Crystal, Space group, System, Method, Theoretical band gap [eV]
Hf4AuSnN2, P-6m2, -, PBEsol, 0.00
ScPtGe, Pnma, "(001) surface, 11.1 Å film", HSE06, 0.00
BaSrIn (110) surface, F-43m, film 8.6 angstroms in thickness, HSE06, 0.00
ScZrIn, -, "(100) film, about 8 Å thick, with Ga for the outermost In", HSE06, 0.00